First-principles data

formula  space group  theory  result  experiment
AlGa₂InP₃As  Cm, no. 8  GGA-PBE  mass per unit volume 4.082 g/cm^3; mean distance to the closest neighbouring atom 2.424 Å; lattice parameter along the a axis 26.34 Å; unit cell dimension b 4.006 Å; lattice constant c 6.954 Å; angle β between the conventional lattice vectors a and c 95.14 deg  -
Ni6CuInAu4  Pmm2  GGA-PBEsol  mass per unit volume 12.03 g/cm^3; mean distance to the closest neighbouring atom 2.468 Å; lattice parameter along the a axis 4.260 Å; unit cell dimension b 4.966 Å; lattice constant c 8.603 Å; mean interatomic distance between indium and its 6 nearest neighbouring atoms 2.589 Å  -
AlGdO₃  R-3c, no. 167  GGA-PBE  mass per unit volume 7.297 g/cm^3; mean distance to the closest neighbouring atom 1.990 Å; lattice parameter along the a axis 5.337 Å; lattice constant c 12.85 Å; mean interatomic distance between gadolinium and its 3 nearest neighbouring atoms 2.304 Å  AlGdO3 (perovskite, Pnma): density 7.44 g/cm³ (from unit-cell volume)
WNbS₂Te₂  Pm, no. 6  PBE+D3(BJ)  mass per unit volume 7.774 g/cm^3; mean distance to the closest neighbouring atom 2.527 Å; mean interatomic distance between tungsten and its 6 nearest neighbouring atoms 2.579 Å; mean interatomic distance between niobium and its 6 nearest neighbouring atoms 2.617 Å  -
Na4BaSrCd2Sb4  Pm  GGA-PBEsol  mass per unit volume 4.812 g/cm^3; mean distance to the closest neighbouring atom 3.092 Å; lattice parameter along the a axis 8.159 Å; unit cell dimension b 4.802 Å; lattice constant c 9.061 Å; angle β between the conventional lattice vectors a and c 90.24 deg  -
Nb₂TaSi₆  C222, no. 21  GGA-PBE  mass per unit volume 6.708 g/cm^3; mean distance to the closest neighbouring atom 2.587 Å; lattice parameter along the a axis 4.813 Å; unit cell dimension b 8.332 Å; lattice constant c 6.609 Å; mean interatomic distance between tantalum and its 10 nearest neighbouring atoms 2.718 Å  -
Nb₆SrBaO₁₂  R3m, no. 160  r²SCAN  mass per unit volume 6.655 g/cm^3; mean distance to the closest neighbouring atom 2.124 Å; lattice parameter along the a axis 12.18 Å; lattice constant c 5.679 Å; mean interatomic distance between strontium and its 8 nearest neighbouring atoms 2.629 Å; mean interatomic distance between barium and its 8 nearest neighbouring atoms 2.688 Å  -
K4NaAgCl6  Cmmm  GGA-PBE  mass per unit volume 2.368 g/cm^3; mean distance to the closest neighbouring atom 2.901 Å; lattice parameter along the a axis 6.218 Å; unit cell dimension b 18.15 Å; lattice constant c 6.215 Å; mean interatomic distance between sodium and its 6 nearest neighbouring atoms 3.045 Å  -
Ni₂PdPtSi₄  Pm, no. 6  GGA-PBEsol  mass per unit volume 8.288 g/cm^3; mean distance to the closest neighbouring atom 2.325 Å; lattice parameter along the a axis 5.310 Å; unit cell dimension b 3.453 Å; lattice constant c 5.805 Å; angle β between the conventional lattice vectors a and c 90.43 deg  -
Ta3Nb2CrN6  P3  GGA-PBEsol  mass per unit volume 11.00 g/cm^3; mean distance to the closest neighbouring atom 2.059 Å; lattice parameter along the a axis 5.140 Å; lattice constant c 5.705 Å; mean interatomic distance between niobium and its 3 nearest neighbouring atoms 2.085 Å; mean interatomic distance between chromium and its 3 nearest neighbouring atoms 2.092 Å  -
Zn₆CdMgO₈  Pm, no. 6  r²SCAN  mass per unit volume 5.505 g/cm^3; mean distance to the closest neighbouring atom 1.983 Å; lattice parameter along the a axis 5.702 Å; unit cell dimension b 3.277 Å; lattice constant c 10.61 Å; angle β between the conventional lattice vectors a and c 90.07 deg  -
Al₄Ga₃In  Pm, no. 6  GGA-PBEsol  mass per unit volume 4.985 g/cm^3; mean distance to the closest neighbouring atom 2.818 Å; lattice parameter along the a axis 5.049 Å; unit cell dimension b 2.956 Å; lattice constant c 9.907 Å; angle β between the conventional lattice vectors a and c 103.3 deg  -
A15 Nb3Ge  Pm-3n  GGA-PBE  mass per unit volume 8.516 g/cm^3; mean distance to the closest neighbouring atom 2.654 Å; lattice parameter along the a axis 5.155 Å; mean interatomic distance between germanium and its 12 nearest neighbouring atoms 2.882 Å  density 8.47 g/cm³ (β-W type, X-ray density), a = 5.142 Å (A15, unirradiated, as-deposited, partially disordered)
La2TaSbO8  Cm  GGA-PBEsol  mass per unit volume 7.258 g/cm^3; mean distance to the closest neighbouring atom 2.027 Å; lattice parameter along the a axis 14.64 Å; unit cell dimension b 3.958 Å; lattice constant c 5.594 Å; angle β between the conventional lattice vectors a and c 90.29 deg  -
Sn₃ZrO₈  Fmm2, no. 42  GGA-PBE  mass per unit volume 2.583 g/cm^3; mean distance to the closest neighbouring atom 1.943 Å; lattice parameter along the a axis 6.349 Å; unit cell dimension b 15.21 Å; lattice constant c 15.31 Å; mean interatomic distance between tin and its 4 nearest neighbouring atoms 1.944 Å  -
Bi4Sn3GeO14  R-3m  GGA-PBE  mass per unit volume 8.219 g/cm^3; mean distance to the closest neighbouring atom 2.106 Å; lattice parameter along the a axis 7.521 Å; lattice constant c 18.42 Å; mean interatomic distance between tin and its 6 nearest neighbouring atoms 2.095 Å; mean interatomic distance between germanium and its 6 nearest neighbouring atoms 1.960 Å  -
Al₂In₄N₄AsP  Cm, no. 8  r²SCAN  mass per unit volume 5.432 g/cm^3; mean distance to the closest neighbouring atom 2.089 Å; lattice parameter along the a axis 13.24 Å; unit cell dimension b 3.694 Å; lattice constant c 8.759 Å; angle β between the conventional lattice vectors a and c 105.5 deg  -
ZnMgSi₂O₆  I222, no. 23  GGA-PBEsol  mass per unit volume 2.855 g/cm^3; mean distance to the closest neighbouring atom 1.688 Å; lattice parameter along the a axis 5.471 Å; unit cell dimension b 9.448 Å; lattice constant c 10.88 Å; mean interatomic distance between zinc and its 4 nearest neighbouring atoms 1.942 Å  -
SnSi₃C₄  P-43m, no. 215  r²SCAN  mass per unit volume 4.497 g/cm^3; mean distance to the closest neighbouring atom 1.940 Å; lattice parameter along the a axis 4.526 Å; mean interatomic distance between tin and its 4 nearest neighbouring atoms 2.105 Å; mean interatomic distance between silicon and its 4 nearest neighbouring atoms 1.916 Å  -
Pt₄CuCa  Cmmm, no. 65  r²SCAN  mass per unit volume 14.01 g/cm^3; mean distance to the closest neighbouring atom 2.676 Å; lattice parameter along the a axis 5.399 Å; unit cell dimension b 8.916 Å; lattice constant c 4.352 Å; mean interatomic distance between copper and its 6 nearest neighbouring atoms 2.607 Å  -
VTaN₂  P31m, no. 157  GGA-PBE  mass per unit volume 10.26 g/cm^3; mean distance to the closest neighbouring atom 2.020 Å; lattice parameter along the a axis 5.101 Å; lattice constant c 5.602 Å; mean interatomic distance between vanadium and its 3 nearest neighbouring atoms 2.029 Å  -
SnZn₂SiN₄  Pc, no. 7  GGA-PBEsol  mass per unit volume 5.889 g/cm^3; mean distance to the closest neighbouring atom 1.885 Å; lattice parameter along the a axis 5.254 Å; unit cell dimension b 6.512 Å; lattice constant c 5.498 Å; angle β between the conventional lattice vectors a and c 90.15 deg  -
Al2InB3N6  P31m  GGA-PBEsol  mass per unit volume 4.442 g/cm^3; mean distance to the closest neighbouring atom 1.662 Å; lattice parameter along the a axis 5.050 Å; lattice constant c 4.828 Å; mean interatomic distance between aluminum and its 4 nearest neighbouring atoms 1.831 Å; mean interatomic distance between indium and its 4 nearest neighbouring atoms 2.050 Å  -
Sn₄AuPt₃La₂  Amm2, no. 38  GGA-PBEsol  mass per unit volume 11.21 g/cm^3; mean distance to the closest neighbouring atom 2.797 Å; lattice parameter along the a axis 6.444 Å; unit cell dimension b 6.428 Å; lattice constant c 10.98 Å; mean interatomic distance between tin and its 4 nearest neighbouring atoms 2.687 Å  -
Ga₄TeSSe₂  P3m1, no. 156  PBE+D3(BJ)  mass per unit volume 4.957 g/cm^3; mean distance to the closest neighbouring atom 2.467 Å; lattice parameter along the a axis 3.815 Å; lattice constant c 15.86 Å; mean interatomic distance between tellurium and its 3 nearest neighbouring atoms 2.608 Å; mean interatomic distance between sulfur and its 3 nearest neighbouring atoms 2.412 Å  -
TaHf₂C₃  Immm, no. 71  GGA-PBE  mass per unit volume 13.20 g/cm^3; mean distance to the closest neighbouring atom 2.276 Å; lattice parameter along the a axis 3.240 Å; unit cell dimension b 4.579 Å; lattice constant c 9.732 Å; mean interatomic distance between tantalum and its 6 nearest neighbouring atoms 2.271 Å  -
Ga₂AlInZn₂O₈  Cm, no. 8  GGA-PBE  mass per unit volume 5.651 g/cm^3; mean distance to the closest neighbouring atom 1.960 Å; lattice parameter along the a axis 17.43 Å; unit cell dimension b 3.253 Å; lattice constant c 5.633 Å; angle β between the conventional lattice vectors a and c 96.49 deg  -
HfRb₂I₆  Fm-3m, no. 225  GGA-PBE  mass per unit volume 4.464 g/cm^3; mean distance to the closest neighbouring atom 3.152 Å; lattice parameter along the a axis 11.82 Å; mean nearest-neighbour distance of I 2.857 Å  -
Al₃GaAs₂SbP  Pm, no. 6  GGA-PBEsol  mass per unit volume 3.979 g/cm^3; mean distance to the closest neighbouring atom 2.443 Å; lattice parameter along the a axis 7.024 Å; unit cell dimension b 4.060 Å; lattice constant c 7.031 Å; angle β between the conventional lattice vectors a and c 109.4 deg  -
AlGaIn₂P₂As₂  Pm, no. 6  GGA-PBE  mass per unit volume 4.487 g/cm^3; mean distance to the closest neighbouring atom 2.466 Å; lattice parameter along the a axis 6.775 Å; unit cell dimension b 4.110 Å; lattice constant c 7.152 Å; angle β between the conventional lattice vectors a and c 90.28 deg  -
In₃AlP₂AsSb  Pmm2, no. 25  GGA-PBEsol  mass per unit volume 4.875 g/cm^3; mean distance to the closest neighbouring atom 2.521 Å; lattice parameter along the a axis 4.250 Å; unit cell dimension b 8.426 Å; lattice constant c 5.993 Å; mean interatomic distance between indium and its 4 nearest neighbouring atoms 2.623 Å  -
Ti₂SrBaO₆  Fm-3m, no. 225  GGA-PBE  mass per unit volume 5.468 g/cm^3; mean distance to the closest neighbouring atom 2.157 Å; lattice parameter along the a axis 7.970 Å; mean interatomic distance between strontium and its 12 nearest neighbouring atoms 2.818 Å; mean interatomic distance between barium and its 12 nearest neighbouring atoms 2.818 Å  -